Compound, Symmetry, Theory, Energy relative to the P-4m2 ordering [meV/atom]
MgZnO2, Ima2, DFT (PBEsol), 1.436
InAlSb2, R3m, PET-MAD-S 1.6 (machine-learned potential), 4.062
AlGaAs2, Ima2, DFT (PBEsol), -0.506